DFT results

With HSE06 on r2SCAN+rVV10 geometries, we obtain for WS2, 6 layers, stacked AbA BcB CaC BcB AbA BcB (stacking sequence read from the bottom up, capital letters denote anions) (remark: not checked against measurements) a VBM weight on layer 6 from the bottom of 2 %, a conduction band minimum at K relative to the top vacuum level of -3.850 eV, a layer 1 contribution to the CBM (layers counted from the bottom) of 0.00 %, a layer 2 contribution to the CBM (layers counted from the bottom) of 0.00 %, a layer 3 contribution to the CBM (layers counted from the bottom) of 0.00 % and a layer 4 contribution to the CBM (layers counted from the bottom) of 0.00 %. Calculations on a 6-layer stack of BN in Ab Ca Bc Ca Ab Bc stacking (stacking sequence read from the bottom up, capital letters denote anions) with HSE06 on r2SCAN+rVV10 geometries (remark: not checked against measurements) yield a VBM weight on layer 6 from the bottom of 0.00 %, an E_CBM at M w.r.t. the vacuum above the top surface of -0.870 eV, a layer 1 contribution to the CBM (layers counted from the bottom) of 2 %, a layer 2 contribution to the CBM (layers counted from the bottom) of 3 %, a layer 3 contribution to the CBM (layers counted from the bottom) of 10 % and a layer 4 contribution to the CBM (layers counted from the bottom) of 22 %.